[r2SCAN+rVV10] amorphous SiO2 with one OH group to six Si (modelled as Si36O75H6), one Kr atom, at one cell's lowest site, centred 3.26 Å from the nearest atom of the undisturbed glass, closest contact Kr to O 3.29 Å (remark: not checked against measurements; the glass is a bond-switching model): solution energy (from the free gas, negative if bound) = -0.30 eV, zero-point correction to the solution energy = 0.01 eV
[r2SCAN meta-GGA] cubic ZrN (Fm-3m, No. 225), Zn on the N site (Zn_N) (remark: not checked against measurements): solution energy (against bulk Zn and N2) = 6.64 eV
[r2SCAN meta-GGA] cubic TiC (Fm-3m, No. 225), Pt on the C site (Pt_C) (remark: not checked against measurements): solution energy (against bulk Pt and diamond) = 4.70 eV
[RPBE on r2SCAN geometries] trigonal Ta2N (P-31m, No. 162), Mn on the N site (Mn_N), lowest-energy inequivalent site, rich limits bounded by the elemental phases or spontaneous vacancy formation, competing compounds not considered (remark: not checked against measurements): solution energy (Ta-rich, Mn from bulk Mn) = 3.66 eV, solution energy (N-rich, Mn from bulk Mn) = 6.01 eV
[r2SCAN meta-GGA] Ru_i in amorphous Al2SiO5, defect charge +3, EF at mid-gap, mean over cells (lowest-energy site in each) (remark: not checked against measurements; a learned potential made the glass): solution energy (against bulk Ru) = 5.98 eV, solution energy (against a free Ru atom) = -0.29 eV
[DD-PBE0 on r2SCAN geometries] interstitial Ca in a-SiOₓ with stoichiometry parameter x = 1.5, defect charge +1, EF at mid-gap, mean over cells (lowest-energy site in each) (remark: not checked against measurements; the glass is a bond-switching model; the glass settled further in some cells): solution energy (against a free Ca atom) = -1.98 eV
[r2SCAN on r2SCAN+rVV10 geometries] amorphous SiOCN containing 11 atomic percent hydrogen (modeled as Si40O40N18C10H14), one NO molecule, lowest-energy solute site in one amorphous cell, centred 3.13 Å from the nearest atom of the solute-free host, minimum solute–host separation r(N–H) = 2.80 Å (remark: not checked against measurements; the glass is a bond-switching model; the search can miss sites where the gas takes an electron or reacts): solution energy (from the free gas, negative if bound) = -0.17 eV
[optB86b-vdW on r2SCAN geometries] Ti2AlC (P63/mmc), interstitial Cu (remark: not checked against measurements): solution energy (against bulk Cu) = 0.30 eV
[r2SCAN meta-GGA] tetragonal CuAl2 (I4/mcm, No. 140), O interstitial defect (O_i), most favorable position, O 4-fold coordinated by Al, with respect to O in gaseous O2 (remark: not checked against measurements): solution energy (without zero-point energy) = -4.03 eV, solution energy (with zero-point energy) = -4.00 eV
[r2SCAN+rVV10 on rescaled r2SCAN geometries] cubic Ir (Fm-3m, No. 225), bound vacancy–oxygen pair, relative to the vacancy-free host, O adjacent to 3 Ir, H2O as O source and H2 as by-product (remark: not checked against measurements): solution energy (without zero-point energy) = 4.38 eV, solution energy (with zero-point energy from r2SCAN) = 4.17 eV
[DD-PBE0 on r2SCAN geometries] an extra Zn atom in amorphous TiO2, charge +2, Fermi level at mid-gap, mean over cells' lowest sites (remark: not checked against measurements; a learned potential made the glass): solution energy (against a free Zn atom) = -3.88 eV
[r2SCAN+rVV10 on rescaled r2SCAN geometries] cubic AuAl2 (Fm-3m, No. 225), N interstitial defect (N_i), preferred site, N chemical potential from N2(g) (remark: not checked against measurements): solution energy (without zero-point energy) = 1.26 eV, solution energy (with zero-point energy from r2SCAN) = 1.26 eV